Simulation summary

crystal	space group	system	method	result
IrPtAl2 intermetallic	#123	+1% (001) biaxial strain	revTPSS	near-Fermi-level density of states (DOS, window half-width ≈ 0.2 eV) 0.254 states/eV per atom; ⟨vF⟩ 8.101 10⁵ m/s
NbW3CrN5	P3m1	-1.5% biaxial strain in the (0001) plane	PBEsol	magnetization M 0.0 μB per atom